Simulation summary

Formula  Symmetry  Case  Theory  Remark  Result
Ti5CrMn6  Immm  uniaxial [010] strain of +1.5%  r2SCAN  -  N(E) within ~0.4 eV of EF 0.959 states/eV per atom; energy difference ΔE with respect to the unstrained lattice 2.743 meV atom⁻¹; uniaxial stress σ (positive in tension) 4.647 GPa
CeNiAlGa3  Cmcm  on the lattice of CeNiAlSi3  MS1  -  N(E) within ~0.4 eV of EF 0.998 states/eV per atom
CoPd7B4  Amm2  -  r2SCAN  -  N(E) within ~0.4 eV of EF 0.400 states/eV per atom; near-EF spin polarization -5.36 %; highest spin magnetic moment among all atomic sites 1.323 μB
V2CrRh9  P4/mmm  on the lattice of V2CrCo9  HSE06  -  N(E) within ~0.4 eV of EF 0.395 states/eV per atom; near-EF spin polarization 21.47 %; highest spin magnetic moment among all atomic sites 2.190 μB
titanium aluminum carbide 312  P6_3/mmc  applied [1-100]–[0001] shear of +4.5%  HSE06  -  N(E) within ~0.4 eV of EF 0.226 states/eV per atom; energy difference ΔE with respect to the unstrained lattice 10.85 meV atom⁻¹; shearing stress 6.047 GPa
LaCr4Se8  R-3m  magnetic ordering: ferromagnetic  WC  -  N(E) within ~0.4 eV of EF 0.404 states/eV per atom; near-EF spin polarization 86.49 %; highest spin magnetic moment among all atomic sites 2.703 μB
CrWB8  Pmn2_1  4 GPa  r²SCAN-L  -  N(E) within ~0.4 eV of EF 0.122 states/eV per atom
Ta3Nb4Fe  P4/mmm  spins ferromagnetic  WC  -  N(E) within ~0.4 eV of EF 1.063 states/eV per atom; near-EF spin polarization 2.99 %; highest spin magnetic moment among all atomic sites 1.033 μB
C2Cl4N3Bi  Cmcm  -  LDA  -  N(E) within ~0.4 eV of EF 0.496 states/eV per atom
IrGe4  P3_121  -  vdW-DF-cx  -  N(E) within ~0.4 eV of EF 0.232 states/eV per atom
Pd4Al3Ga3  P2/c  -  r2SCAN  doubtful  N(E) within ~0.4 eV of EF 0.248 states/eV per atom
BaFeCoP2  C2  -  PBEsol  -  N(E) within ~0.4 eV of EF 0.564 states/eV per atom; energy relative to the I-4m2 ordering 4.246 meV atom⁻¹
WTiSi2C4  P3m1  P3m1 order with 40% unlike pairs  HSE06  doubtful: the average over energy may be far from the value at the Fermi level itself, and can even change the other way  N(E) within ~0.4 eV of EF 0.182 states/eV per atom
TiPt4S4Se6  P3m1  -  rev-vdW-DF2  -  N(E) within ~0.4 eV of EF 0.304 states/eV per atom
Sr3Cd2SnGe  C2/c  -  GAM  -  N(E) within ~0.4 eV of EF 0.627 states/eV per atom
MnFe8Ni3  Pmmm  -  HSE06  -  N(E) within ~0.4 eV of EF 0.243 states/eV per atom; near-EF spin polarization -1.72 %; highest spin magnetic moment among all atomic sites 4.022 μB
In3BiO7  Cmcm  -  LDA  -  N(E) within ~0.4 eV of EF 0.235 states/eV per atom
Zr2MnCu  Immm  biaxial ε∥ = +3%, (001) plane  PBEsol  -  N(E) within ~0.4 eV of EF 0.946 states/eV per atom; energy difference ΔE with respect to the unstrained lattice 17.13 meV atom⁻¹; mean in-plane stress (negative in compression) 5.902 GPa
LaCr12  I4/mmm  -  HSE06  doubtful: a missing or small moment may come from starting with too little spin, or none  N(E) within ~0.4 eV of EF 0.615 states/eV per atom
ZrMnRh2  P4/mmm  -  WC  -  N(E) within ~0.4 eV of EF 0.475 states/eV per atom; highest spin magnetic moment among all atomic sites 3.793 μB
D8m pentatungsten trisilicide  -  -  BLYP  -  N(E) within ~0.4 eV of EF 0.574 states/eV per atom
Ta6W5Nb  Immm  biaxial ε∥ = -1%, (001) plane  HSE06  -  N(E) within ~0.4 eV of EF 0.721 states/eV per atom; energy difference ΔE with respect to the unstrained lattice 3.587 meV atom⁻¹; mean in-plane stress (negative in compression) -3.275 GPa
TaIn2O4  Imma  -  BEEF-vdW  -  N(E) within ~0.4 eV of EF 0.182 states/eV per atom
Ti5PbSi2  I4/mcm  -  rMS-RPBEl  -  N(E) within ~0.4 eV of EF 1.120 states/eV per atom